DFT results

At the AM05 level, LiAgAlInS4 [I-4, #82] (under +2.25% shear between [001] and [100]) shows a computed smallest direct gap of 1.959 eV. According to HISS, Pb3O4 [Pbam] (at 3 GPa) has an electron effective mass of 0.47 m_e. At the r2SCAN level, La2PtP2 [P63/mmc, #194] shows a volume of 23.8 Å³/atom. According to SevenNet-l3i5 (machine-learned potential), Cr6InP [Pm-3, #200] has a longitudinal speed of sound in a polycrystal of 7.322 km/s, a transverse speed of sound in a polycrystal of 3.196 km/s and an elastic Debye temperature of 464.4 K. At the LDA level, Cs2BiF6 [Fm-3m, #225] (remark: doubtful: the average over energy may be far from the value at the Fermi level itself, and can even change the other way) shows a density of states within about 0.2 eV of the Fermi level of 0.536 states/eV per atom. At the DD-RSH-CAM level, Rh2BiAsS2 [P21, #4] shows a computed band gap of 0.94 eV. According to MACE-MPA-0 (machine-learned potential), Cd2Al2O5 [R3m, #160] has a lowest optical phonon at the zone centre (negative if imaginary) of 51.66 cm⁻¹. According to mBJ, BaAl2O4 [P6322, #182] (ε_biax = +1.2% in the (0001) plane) has an electron effective mass of 0.51 m_e. At the MACE-MPA-0 (machine-learned potential) level, Ba5Bi2OTe [P4/mmm, #123] shows an elastic constant C44 of 12.33 GPa, a Poisson's ratio (Hill average) of 0.266, a longitudinal speed of sound in a polycrystal of 3.016 km/s, a transverse speed of sound in a polycrystal of 1.704 km/s and an elastic Debye temperature of 164.4 K. At the HSE06 level, BaCa3Ge4O12 [Pm, #6] (ε_biax = -3.6% in the (100) plane) shows a computed band gap of 3.46 eV. According to SG4, Sr5Bi2OSe [P4/mmm] has a volume of 31.4 Å³/atom. According to r2SCAN-L, Pb2HgSn3S6 [C2/m] has an electron effective mass of 0.18 m_e. According to r2SCAN+rVV10, K2CdSiTe4 [Fmm2, #42] (ε_biax = +0.75% in the (010) plane) has a hole mass (harmonic mean over directions) of 0.627 m_e, an energy relative to the unstrained cell of 0.594 meV/atom and a mean in-plane stress, positive in tension of 0.383 GPa. At the r2SCAN level, MgSnBi2 [P4/mmm, #123] shows a formation energy of 0.09 eV/atom. At the HSE06+D3 level, CuCN [R3m, #160] (remark: doubtful: it relaxed to a cell whose proportions differ from the given one's by over 8%) shows a computed band gap of 4.18 eV. According to HSE06, KBiSTe [R3m, #160] (ordered, space group R3m, 50% unlike pairs) has a volume of 32.2 Å³/atom. According to PBEsol, Nb6AlSnC2 [Fm-3m, #225] has a lowest optical phonon at the zone centre (negative if imaginary) of -82.00 cm⁻¹. At the r2SCAN-L level, Yb2O2Te [P-3m1, #164] (at a pressure of 3 GPa) (remark: 4f levels left out) shows a hole mass (harmonic mean over directions) of 0.378 m_e. According to SevenNet-l3i5 (machine-learned potential), CoFe3PdNi3 [Imm2] has a formation energy of -0.04 eV/atom. At the SevenNet-0 (machine-learned potential) level, Fe5B2 [Cmmm, #65] shows a shear modulus (Hill average) of 83.96 GPa, a Young's modulus (Hill average) of 225.6 GPa, a Poisson's ratio (Hill average) of 0.343, a longitudinal speed of sound in a polycrystal of 6.946 km/s, a transverse speed of sound in a polycrystal of 3.394 km/s and an elastic Debye temperature of 530.6 K. At the r2SCAN+rVV10 level, CS2 [P42/mnm] (remark: doubtful) shows an electron effective mass of 1.13 m_e. At the PBEsol level, PtTeO [P4/mmm, #123] shows a density of states within about 0.4 eV of the Fermi level of 0.555 states/eV per atom, a shear modulus (Hill average) of 40.30 GPa, a Young's modulus (Hill average) of 110.7 GPa, a highest zone-centre vibration of the computed cell of 322.9 cm⁻¹, a Poisson's ratio (Hill average) of 0.373 and a longitudinal speed of sound in a polycrystal of 4.250 km/s. According to PBEsol, Cu2InBS4 [I-4, #82] has a volume of 17.1 Å³/atom. According to HSEsol+SOC, HfZr3Pb2As2 [P-3m1] (P-3m1 order with 0% unlike pairs) has a computed band gap of 0.00 eV. According to HSE06, CaAg2S2 [I41/amd, #141] (constrained to the SrAg2S2 lattice) has a mean distance to the nearest neighbour of 2.519 Å and a mean distance from the Ca site to its 6 nearest neighbours of 3.043 Å. According to PBEsol, In5GaAs4Sb2 [P3m1] has an elastic constant C44 of 21.77 GPa, a Poisson's ratio (Hill average) of 0.289, a Vickers hardness (empirical estimate) of 3.785 GPa, a longitudinal speed of sound in a polycrystal of 3.889 km/s, a transverse speed of sound in a polycrystal of 2.116 km/s and an elastic Debye temperature of 227.9 K. According to GW (G0W0 from r2SCAN), K8NaLi3P4 [Imm2, #44] has a computed smallest direct gap of 1.361 eV. According to TASK, Hg3Mn3Se2Te4 [P3m1, #156] has a density of states within about 0.4 eV of the Fermi level of 0.035 states/eV per atom, a spin polarisation near the Fermi level of 63.55 % and a largest spin moment on one atom of 4.575 μB. According to SevenNet-0 (machine-learned potential), Fe2PdCo6 [C2/m] has a formation energy of -0.04 eV/atom. According to r2SCAN, rock-salt YN [Fm-3m] has a computed band gap of 0.60 eV. In experiments on it, the band gap is 1.5 eV. At the PBEsol level, Zr6CuSn [Pm-3, #200] shows a computed band gap of 0.00 eV. At the MACE-MPA-0 (machine-learned potential) level, Ru3CuCo3 [R3m, #160] shows a shear modulus (Hill average) of 108.1 GPa, a Young's modulus (Hill average) of 280.1 GPa, an elastic constant C11 of 417.7 GPa, an elastic constant C12 of 171.1 GPa, an elastic constant C13 of 129.7 GPa and an elastic constant C33 of 369.4 GPa.